{"compound": "Sr7In3O2", "space_group": "P2/m", "system": "neutral Sr vacancy (site 4 of 4), 24-atom cell", "method": "MS0", "mean density of states in a window of roughly ±0.4 eV centred on EF [states/eV per atom]": 0.492}